Simulation summary

DFT (PBEsol) predicts that the band of the antisymmetric Si-O stretch of O bonded to two Si (one mode per cell) at the reacting site before the step O-H* + O-SiH3* → (O)2SiH2* + H2 (earlier: SiH3(NiPr2) binds at O-H and loses NiPr2 as HNiPr2) on amorphous SiO2 with 4.1 OH per nm² (1.5 nm² cell) (remark: not checked against measurements; one small patch, and a learned potential made the glass) has a per-cell infrared absorption intensity for light polarized normal to the surface of 73 km/mol. DFT (PBEsol) gives the band of the bend of OH bonded to two Zn (mixed with the bend of OH bonded to Ga and In; the lower in wavenumber of 2 such; one mode per cell) at the reacting site before the step O-H* + O-SiH2(NEt2)* → (O)2SiH2* + HNEt2 (earlier: SiH2(NEt2)2 binds at O-H and loses NEt2 as HNEt2) on amorphous InGaZnO4 with 6.9 OH per nm² (1.2 nm² cell) (remark: not checked against measurements; one small patch, and a learned potential made the glass; rough, from few k-points) an IR intensity per cell summed over both in-plane directions of 91 km/mol. rev-vdW-DF2 predicts that the band of the rock of CH2 bonded to C and N (mixed with the rock of CH3 bonded to C; the lower in wavenumber of 2 such; one mode per cell) at the reacting site before the step N-Hf(NH2)(NEtMe)2* + NH3 → N-Hf(NH2)2(NEtMe)* + HNEtMe (earlier: Hf(NEtMe)4 binds at N-H and loses NEtMe as HNEtMe, then NH3 replaces the grafted group's NEtMe with NH2, releasing HNEtMe) on β-Si3N4(0001) with 6.0 NH2 and 6.0 NH per nm² (1.5 nm² cell) (remark: not checked against measurements) has a per-cell infrared absorption intensity for light polarized normal to the surface of 0.1 km/mol. rev-vdW-DF2 predicts that the band of the umbrella of SiH3 bonded to Si (2 modes per cell) at the reacting site after the step Si2H6(g) → SiH3* + SiH3* (at two neighbouring top atoms (bare Si and bare Si)) on otherwise H-covered Si(111) (1.2 nm² cell) (remark: not checked against measurements; the product may have lower forms) has a per-cell infrared absorption intensity for light polarized normal to the surface of 170 km/mol. DFT (PBEsol) gives the band of the bend of NH bonded to two Hf and Mo (the lower in wavenumber of 2 such; one mode per cell) at the reacting site after the step N-H* + MoO2Cl2 → N-MoO2Cl* + HCl on amine-functionalized monoclinic HfO2(001) (3.8 bridging NH2 per nm², 3.8 bridging OH per nm²) (simulation cell of 1.1 nm²) (remark: not checked against measurements; the product may have lower forms; rough, from few k-points) an IR intensity per cell summed over both in-plane directions of 450 km/mol. rev-vdW-DF2 gives the band of the symmetric N-C stretch of CH3 bonded to N (4 modes per cell) at the reacting site after the step Ti(NMe2)4 → Ti(NMe2)3* + NMe2* on bare (111)-oriented Ir (simulation cell of 1.0 nm²) (remark: not checked against measurements; the product may have lower forms) a per-cell infrared absorption intensity for light polarized normal to the surface of 45 km/mol. r²SCAN+rVV10 predicts that the band of the antisymmetric C-H stretch of CH3 bonded to C (6 modes per cell) at the reacting site after the step Cu(acac)2 → Cu(acac)* + acac* on bare (0001)-oriented Ru (simulation cell of 1.0 nm²) (remark: not checked against measurements; the product may have lower forms) has a per-cell infrared absorption intensity for light polarized normal to the surface of 3.7 km/mol.